Computed values

SnGe3 (P2/m), (100) surface, 13.6 Å film, hydrogen-capped by DFT-r2SCAN (remark: doubtful: a label or description may not fit the structure that was computed) → surface energy referenced to the bulk and molecular H2 0.275 J m-2
Zn2GeSiAs4 (I-4) by DFT-HSE06 → computed electronic band gap 1.45 eV
Nb3VGa2C2 (P3m1), Al-on-Ga substitution (next to 6 Ga, 3 Nb and 3 V), site fraction 1/8 by r2SCAN+SOC (remark: doubtful: it includes the strain energy of another functional's geometry) → ΔE_sub 0.11 eV
Sc2Zr2Fe2SiGe3 (Cm) by DFT-r2SCAN → cell volume per atom 16.6 Å³ per atom
Ba3YSb2O9 (P-3m1) by DFT-HSE06 → mean density of states in a window of roughly ±0.4 eV centred on EF 0.071 states/eV per atom
Y2IrSi2 (C2/m), Rh substituting for Ir, 1 in 6 by PET-OMat-S (machine-learned potential) → ΔE_sub 0.00 eV
FePd5, (010) thin film, ~11 Å thick, outermost Pd replaced by Cu by DFT-PBEsol → magnetization M 0.67 μB per atom
Pd3Nb6S16Br2 (P1), far pair by vdW-DF3-opt2 → mean density of states in a window of roughly ±0.4 eV centred on EF 0.228 states/eV per atom
HgZnCd2S4 (Amm2) by PBEsol+D3 (remark: doubtful: it includes the strain energy of another functional's geometry) → formation energy from the elements -0.61 eV/atom
Y2PdGe (P21/m), (010) facet, 12.8 Å thick film by PET-MAD-S 1.6 (machine-learned potential) → surface energy σ 1.35 J m-2
FePt2 (I4/mmm), (001) facet, 17.0 Å thick film by DFT-PBEsol → WF 5.27 eV
Zr3Pt4Si4 (Immm), neutral Si-on-Zr antisite (13-fold site), 33-atom cell by DFT-HSE06 → mean density of states in a window of roughly ±0.4 eV centred on EF 0.267 states/eV per atom
Ti2Rh (I4/mmm), Ru-on-Rh substitution, site fraction 1/9 by TM → mean density of states in a window of roughly ±0.4 eV centred on EF 0.656 states/eV per atom
InGaAsSb (P-4m2), Se-on-As substitution (next to 4 Ga), site fraction 1/8 by DFT-HSE06 → computed energy gap between occupied and unoccupied states 0.000 eV
Ca2HgBr6 (C2/m), 2D sheet, 4 layers thick by r2SCAN+D3(BJ)-ATM → cleaving energy 0.16 J m-2
Mo4As3P (Pm) by HSEsol → mean density of states in a window of roughly ±0.4 eV centred on EF 0.398 states/eV per atom